At the PBEsol on r²SCAN geometries level, Be diffusion by exchange with a vacancy in Ni₃Si (Pm3̄m) (occupying the Ni lattice site, associated with a missing Ni atom) (remark: the same calculation in r2SCAN missed its lab check; an upper bound) shows a Q at fixed vacancy concentration of 1.04 eV.
At the HSE06 on r²SCAN geometries level, an O atom (bonded to 2 Ga and 1 Zn; 2.91 Å from the defect) at interstitial H (charge +1; as a hydroxyl; nearest metals Ga at 2.2 Å, Ga at 2.4 Å, Ga at 2.6 Å, Ga at 3.1 Å and Zn at 3.3 Å) in amorphous Ga-Zn-O with Ga:Zn = 2:1 (remark: such values missed their lab check; a learned potential made the glass) shows a ¹⁷O quadrupolar coupling constant C_Q of 6.00 MHz.
At the r²SCAN+rVV10 level, an isolated Nb adatom at the B-type step (triangular microfacet) on Ir(111) (remark: this method missed its lab check on barriers) shows a hop barrier for an adatom attached at the step's foot, moving along the step of 0.783 eV, an additional step-edge barrier for hopping down, taken as descent saddle energy minus terrace saddle energy of 0.525 eV and an Ehrlich–Schwöbel barrier via atomic exchange (saddle-point energy at the step minus that on the terrace) of 0.114 eV.
At the DD-PBE0 on HSE06 geometries level, Tc on Sn's site in rutile SnO2 (P42/mnm) (charge +1, spin 1, about C2h symmetry, nucleus: Tc with 6 O at 1.94 to 1.99 Å, part of the defect and with the most spin) shows a net spin within the atom's Voronoi cell of 1.612 electrons.
According to LDA on r²SCAN+rVV10 geometries, a short-circuited Rh(111)/Hf₀.₅Zr₀.₅O₂(111)/Rh(111) capacitor with the film in the ferroelectric Pca2_1 phase (6 cation planes thick, ordered alloy, fcc Rh strained to fit the film, abrupt single-domain model, polarization counted from cubic fluorite, with 1 O removed for each outermost cation at its top interface, polarized toward the top interface) (remark: not checked against measurements) has a Φ_n(top interface) − Φ_n(stoichiometric top interface) of -0.71 eV.
According to r²SCAN+rVV10, the reaction SiH4(g) → SiH3* + H* (dissociative adsorption) at the two atoms of one dimer (bare As and bare As) on clean AlAs(001) in its c(4×4)-β reconstruction (site on the central dimer of its block, 1.28 nm² cell) (remark: this method missed its lab check on barriers) has an activation energy from the adsorbed state of 1.58 eV, an energy of the activated complex with the isolated reactants taken as zero of 1.36 eV and an overall energy barrier (largest rise from any state to a subsequent one) of 1.58 eV.
At the DFT (r2SCAN) level, the (C_Si–Cl_C) defect complex in 4H-SiC (on the hexagonal site of C and the quasi-cubic site of Si, magnetic moment 0 μB at charge +3 and 1 μB at charge +2, metastable configuration at charge +2) (remark: this method missed its lab check) shows a (3+/2+) thermodynamic transition level above the valence band edge of 0.55 eV and a (3+/2+) thermodynamic transition level below the conduction band edge of 2.06 eV.
At the LC-ωPBE-D3(BJ)/SMD//B3LYP-D4 level, the oxidative attack of aqueous H₂O₂, accompanied by the F⁻ ion, on the Ge–Si bond of the SiGe model cluster Ge(SiH₃)₂(OH)-SiH₃ (+3 explicit H2O, [preassociated etchant] = 1 M, stepwise oxidation) (remark: this method missed its lab check) shows a Gibbs energy of the fourth intermediate relative to the separated reactants (with the bond broken and nothing in its place, 25 °C) of 62.2 kJ/mol, a Gibbs energy of the fifth transition state relative to the separated reactants (Ge-O forms, O-O breaks and 3 H transfers, 25 °C) of 99.8 kJ/mol and a Gibbs free energy of the product complex relative to the separated reactants at 25 °C of -415.4 kJ mol⁻¹.